Calculated properties

formula, symmetry, functional, remark, result
Fe2Zr2Sc3, C2/m, r²SCAN, -, mean spins by Hirshfeld partitioning (Fe) 1.76 μB
Hf3Fe2Ru, P4/mmm, r²SCAN, -, mean spins by Hirshfeld partitioning (Fe) 1.05 μB
Zn4VNb, F-43m, r²SCAN, -, mean spins by Hirshfeld partitioning (V) 1.53 μB
Y2MgCo2, Immm, r²SCAN, -, mean spins by Hirshfeld partitioning (Co) 1.11 μB
Y2CoP, P21/m, r²SCAN, -, mean spins by Hirshfeld partitioning (Co) 1.28 μB
Hf3FeRu2, P4/mmm, r²SCAN, -, mean spins by Hirshfeld partitioning (Fe) 1.04 μB
CoMoTaTi, F-43m, r²SCAN, -, mean spins by Hirshfeld partitioning (Co) 1.11 μB
ordered Hf0.5Zr0.5Fe, P4/mmm, r²SCAN, -, mean spins by Hirshfeld partitioning (Fe) 1.18 μB
CuFeZr2, Fm-3m, r²SCAN, -, mean spins by Hirshfeld partitioning (Fe) 1.65 μB
Ga5Ru6Cr, Cmmm, r²SCAN, -, mean spins by Hirshfeld partitioning (Cr) 2.48 μB
Al3Rh2FeTi3, P-62m, r²SCAN, -, mean spins by Hirshfeld partitioning (Fe) 0.66 μB
Rh2CoSc4, R-3m, r²SCAN, -, mean spins by Hirshfeld partitioning (Co) 1.07 μB
ZnIrCoTi, F-43m, r²SCAN, -, mean spins by Hirshfeld partitioning (Co) 1.12 μB
Nb2CrFe, P4/mmm, r²SCAN, -, mean spins by Hirshfeld partitioning (Cr) 0.47 μB; mean spins by Hirshfeld partitioning (Fe) 1.72 μB
HfMoCr, Imma, r²SCAN, "The state that began with all its spins parallel has lost its moments, and lies 49 meV per spin above this order in r2SCAN, which is far less than parallel spins do in the model. So its spins don't follow the model, and none of these values can be relied on", mean spins by Hirshfeld partitioning (Cr) 1.90 μB
IrRuO4, Cmmm, r²SCAN, -, mean spins by Hirshfeld partitioning (Ru) 0.67 μB
FeSc6Ge2, P-62m, r²SCAN, -, mean spins by Hirshfeld partitioning (Fe) 2.24 μB
Bi2WY6, P-62m, r²SCAN, -, mean spins by Hirshfeld partitioning (W) 0.51 μB
VRh2Pt6, C2/m, r²SCAN, -, mean spins by Hirshfeld partitioning (V) 0.84 μB
In2MnSc6, P-62m, r²SCAN, -, mean spins by Hirshfeld partitioning (Mn) 3.54 μB
thiospinel CoNi2S4, Fd-3m, r²SCAN, -, mean spins by Hirshfeld partitioning (Co) 1.94 μB
GaRh6Cr, P4/mmm, r²SCAN, -, mean spins by Hirshfeld partitioning (Cr) 2.25 μB
Pt3Rh2V, Fddd, r²SCAN, -, mean spins by Hirshfeld partitioning (V) 1.17 μB
Co2ZrSc2, C2/c, r²SCAN, -, mean spins by Hirshfeld partitioning (Co) 0.54 μB
CoMg2Sc, P4mm, r²SCAN, -, mean spins by Hirshfeld partitioning (Co) 1.16 μB
SnCo6Y12, Im-3, r²SCAN, -, mean spins by Hirshfeld partitioning (Co) 0.82 μB
vanadium diantimonide, C2/m, r²SCAN, "The state that began with all its spins parallel has lost its moments, and lies 5.8 meV per spin above this order in r2SCAN, which is far less than parallel spins do in the model. So its spins don't follow the model, and none of these values can be relied on", mean spins by Hirshfeld partitioning (V) 0.71 μB
GaFe2Ti3, P4/mmm, r²SCAN, -, mean spins by Hirshfeld partitioning (Fe) 1.58 μB
quadruple perovskite V4Cu3AgO12, -, r²SCAN, -, mean spins by Hirshfeld partitioning (V) 0.64 μB
Ni2CoNb, Amm2, r²SCAN, "The state that began with all its spins parallel has lost its moments, and lies 14 meV per spin above this order in r2SCAN, which is far less than parallel spins do in the model. So its spins don't follow the model, and none of these values can be relied on", mean spins by Hirshfeld partitioning (Co) 0.95 μB
MnNbHf, Imma, r²SCAN, "With all its spins parallel, the crystal lies 39 meV per spin above this order in r2SCAN, which is far less than in the model. So its spins don't follow the model, and none of these values can be relied on", mean spins by Hirshfeld partitioning (Mn) 2.90 μB